When the (101) surface of Cr2Te2S (Pbcn) is calculated with r²SCAN+rVV10, the WF is 4.9 eV.
We ran DFT-r2SCAN on the (01-13) surface of Al₂Ti₂C₃O (P-3m1) and found that its WF is 4.7 eV.
We ran DFT-r2SCAN on the (201) surface of Hf2Ti2C3 (C2/m) and found that its WF is 3.4 eV.
We ran DFT-r2SCAN on the (11-1) surface of SnGe (P21/m) and found that its WF is 4.2 eV.
When the (10-12) surface of BaZnGe (P63/mmc) is calculated with DFT-r2SCAN, the WF is 3.0 eV.
When the (001) surface of NbGeAs (P4/nmm) is calculated with DFT-r2SCAN, the WF is 5.2 eV.
When the (20-21) surface of VScTe₂ (P-3m1) is calculated with r²SCAN+rVV10, the WF is 4.2 eV.
We ran DFT-r2SCAN on the (111) surface of MnAl3 (Pm-3m) and found that its WF is 4.2 eV.
We ran DFT-r2SCAN on the (20-1) surface of TcFe₃O₈ (C2) and found that its WF is 6.2 eV.
When the (100) surface of PdCoFe₂ (Fm-3m) is calculated with DFT-r2SCAN, the WF is 4.0 eV.
We ran DFT-r2SCAN on the (11-22) surface of AlMn₃Nb₂ (P6₃/mmc) and found that its WF is 4.1 eV.
When the (131) surface of SmCoSi2 (Cmcm) (no spin) is calculated with DFT-r2SCAN, the WF is 3.9 eV.
We ran DFT-PBEsol on the (113) surface of Ni₉Hf₂Ge (P4/mmm) (non-spin-polarized) and found that its WF is 4.8 eV.
We ran DFT-r2SCAN on the (001) surface of Ni₅Sr (Pnma) and found that its WF is 2.7 eV.
We ran DFT-r2SCAN on the (10-10) surface of ScW2Re2C4 (P63mc) and found that its WF is 4.3 eV.
We ran DFT-r2SCAN on the (11-1) surface of Hf8C2N3 (C2/m) and found that its WF is 3.5 eV.